We ran TASK on an O vacancy near the interface of monoclinic ZrO₂ with its (001) face on amorphous SiO₂ (5.9 Å into the monoclinic ZrO₂ layer from interface 2, 3-fold coordinated by Zr) (remark: one site in one model; the same calculation in HSE06 missed its lab check) and found that its effective correlation energy U (charge +1) is 0.42 eV, its effective correlation energy U (charge 0) is 0.85 eV and its effective correlation energy U (charge -1) is 0.17 eV.
When a vacant O site near the interface of orthorhombic-phase Hf₀.₅Zr₀.₅O₂(100) on amorphous Al₂O₃ (interface 2, depth 2.9 Å into a-Al₂O₃, 3 aluminum neighbors) is calculated with TASK (remark: one site in one model; a lower structure may be missing; the same calculation in HSE06 missed its lab check), the effective correlation energy U (charge +1) is -2.00 eV.
When O_i point defect near the interface of a-Al₂O₃ on a-In₃GaZn₂O₈ (depth 2.3 Å in amorphous Al₂O₃ measured from interface 1, 2 O bonds in the +2 charge state, 1 Al + 1 In + 1 Zn bonds in the -2 charge state) is calculated with HSE (remark: one site in one model; the defect moves or rebonds away from this site; not converged with the cell's size; its depth differs with its charge; this method missed its lab check), the effective correlation energy U (charge +1) is 0.34 eV.
When an O vacancy near the interface of an amorphous Al₂O₃ layer on a WSe₂ monolayer (interface 1, depth 5.8 Å into a-Al₂O₃, 4 aluminum neighbors) is calculated with TASK (remark: one site in one model; an unsure charge correction; a lower structure may be missing; the same calculation in HSE06 missed its lab check), the effective correlation energy U (charge +1) is -1.58 eV.
We ran r²SCAN on near-interface H interstitial in the o-HfO₂(100)/a-SiO₂ stack (0.9 Å from interface 1 in a-SiO₂, bonded to 1 O for q = +1 and to 1 Si for q = -1) (remark: one site in one model; the H stays a proton, with its electrons on the stack's own atoms; the same calculation in HSE06 missed its lab check) and found that its effective correlation energy U (charge 0) is -3.61 eV.
We ran TASK on substitutional N on the O site near the interface of SiO₂ on the polar faces of Al₀.₂₅Ga₀.₇₅N (5.5 Å from the N-face Al₀.₂₅Ga₀.₇₅N (000-1) interface (interface 2) into the amorphous SiO₂, bonded to 2 Si) (remark: one site in one model; its depth differs with its charge; the same calculation in HSE06 missed its lab check) and found that its effective correlation energy U (charge 0) is 0.74 eV.
We ran TASK on In_i point defect near the interface of a-HfO₂ on a-In₃GaZn₂O₈ (5.3 Å into the amorphous HfO2 from interface 1, bonded to 6 O at charge +3, bonded to 1 Hf + 4 O at charge +1) (remark: one site in one model; includes a wider rearrangement of the stack; the defect moves or rebonds away from this site; not converged with the cell's size; its depth differs with its charge; the same calculation in HSE06 missed its lab check) and found that its effective correlation energy U (charge +2) is -1.08 eV.
When interstitial H near the interface of SiO2 on the polar faces of 4H-SiC (model 3) (1.7 Å into the 4H-SiC from interface 1, the Si face, (0001), of 4H-SiC against SiO2, bonded to 1 C at charge +1, bonded to 3 Si at charge -1) is calculated with r²SCAN (remark: one site in one model; the same calculation in HSE06 missed its lab check), the effective correlation energy U (charge 0) is -0.77 eV.
We ran HSE on near-interface Zn_Hf in an a-HfO₂/a-InGaZn₄O₇ stack (interface 2, depth 1.0 Å into a-HfO₂, 7 oxygen neighbors) (remark: one site in one model; includes a wider rearrangement of the stack; involves a charge at which the stack's own anions bond to each other; not converged with the cell's size; this method missed its lab check) and found that its effective correlation energy U (charge +1) is -0.39 eV.
When N-vacancy defect near the interface between Si₃N₄ and Si(111) (interface 1, depth 4.5 Å into a-Si₃N₄, 3 silicon neighbors) is calculated with TASK (remark: one site in one model; the same calculation in HSE06 missed its lab check), the effective correlation energy U (charge 0) is -1.10 eV.
When a-InGaZnO₄:O_i (at a site where it rests at charge 0 as a peroxide ion, with O bonded to Ga at 2.04 Å, Zn at 2.16 Å, In at 2.27 Å, and O bonded to Ga at 2.06 Å, Ga at 2.15 Å, In at 2.42 Å) is calculated with HISS (remark: a learned potential made the glass; not checked against measurements, and a related check on crystals missed; a single hole may be bound too weakly; one site in one model; includes a lasting rearrangement of the glass; a lower form of another sort isn't counted), the effective correlation energy U is -1.10 eV.
We ran HISS on near-interface In_Si in an a-SiO₂/a-InGaZnO₄ stack (interface 1, depth 0.2 Å into a-SiO₂, 4 oxygen neighbors) (remark: one site in one model; involves a charge at which the stack's own anions bond to each other; a charge may be bound only by the small cell; the same calculation in HSE06 missed its lab check) and found that its effective correlation energy U (charge 0) is 0.98 eV.
We ran HSE on near-interface N_O in an a-Al₂O₃/a-InGaZn₄O₇ stack (0.0 Å from interface 1 in a-Al₂O₃, coordinated by 2 Al and 2 Zn) (remark: one site in one model; a lower electronic state wasn't relaxed; includes a wider rearrangement of the stack; not converged with the cell's size; this method missed its lab check) and found that its effective correlation energy U (charge +2) is 0.94 eV.
When a Ga vacancy near the interface of Al₂O₃ on In₀.₅Ga₀.₅As(001) with As surface termination (interface 1, upper (001) surface of In₀.₅Ga₀.₅As, As-terminated, adjoining Al₂O₃: site 2.4 Å within In₀.₅Ga₀.₅As, bonded to 4 As) is calculated with r²SCAN (remark: one site in one model; includes a wider rearrangement of the stack; the carrier is trapped on other atoms nearby; not converged with the cell's size; a lower state of another sort isn't counted; the same calculation in HSE06 missed its lab check), the effective correlation energy U (charge -1) is 1.45 eV.
We ran HSE on interstitial O in amorphous In-Ga oxide (In:Ga = 1:1) (at a site where it rests at charge 0 as a peroxide ion, with O bonded to Ga at 2.00 Å, In at 2.16 Å, and O bonded to In at 2.22 Å, In at 2.34 Å, In at 2.53 Å) (remark: a learned potential made the glass; not checked against measurements, and a related check on crystals missed; a single hole may be bound too weakly; one site in one model; includes a lasting rearrangement of the glass) and found that its effective correlation energy U is -1.23 eV.
We ran r²SCAN on interstitial Si near the interface of SiO2 on Si(001) (model 3) (in a-SiO₂, 0.2 Å from interface 1, bonded to 2 O + 2 Si for q = +2 and 1 O + 2 Si for q = 0) (remark: one site in one model; the defect moves or rebonds away from this site; its depth differs with its charge; the same calculation in HSE06 missed its lab check) and found that its effective correlation energy U (charge +1) is 0.80 eV.